HSE predicts that monoclinic Fe₆OF₁₁ (Cm) has an electronic dielectric constant of 2.66, a refractive index of 1.63, a birefringence of 0.082, a reflectance R (hν < E_g) of 0.058 and an electronic polarizability volume of 18.4 Å³ per formula unit.

r²SCAN predicts that rhombohedral La₆PtO₁₂ (R3̄) has a La-projected mean phonon frequency of 135 cm-1, a Pt-projected mean phonon frequency of 187 cm-1 and an O-projected mean phonon frequency of 354 cm-1.

r²SCAN predicts that Sr4OCl6 (P63mc) has a Kurtz–Perry effective second-harmonic generation coefficient d_KP of 0.08 pm/V, a max. d_SHG (all polarizations parallel) of 0.18 pm/V and a Miller's ratio of 0.010 pm/V.

HSE gives cubic Tl₃NbS₄ (I4̄3m) an electronic dielectric constant of 6.50, a refractive index of 2.55, a birefringence of 0.000, a reflectance R (hν < E_g) of 0.191 and an electronic polarizability volume of 34.4 Å³ per formula unit.